DFT results

compound  symmetry  case  theory  strain energy [meV per atom]  average in-plane stress (σxx + σyy)/2 (tensile > 0) [GPa]
Ti4LaSr2NaO12  P-42m, #111  under biaxial strain of +1.6% in the (001) plane  PBE  5.332  4.601